HSE06 run on LiY2CuSe4 [R-3m] finished: calculated band gap = 1.18 eV
HSE06 run on Ca3LuSb3 [R3c] finished: calculated band gap = 0.79 eV
r2SCAN+rVV10 run on Ba4Fe2S4I5 [I4/m] finished: calculated band gap = 1.27 eV
r2SCAN run on Rb2TlLu(PO4)2 [P-3m1] finished: calculated band gap = 4.38 eV
HSE06 run on niobium tetraiodide [C2/m] finished: calculated band gap = 0.98 eV
HSE06 run on K2NiF4-type calcium orthogermanate [I4/mmm] finished: calculated band gap = 5.09 eV
PBE run on layered LiVO2 finished: calculated band gap = 0.00 eV
r2SCAN run on Li2P2S6 [Pnnm] finished: calculated band gap = 2.12 eV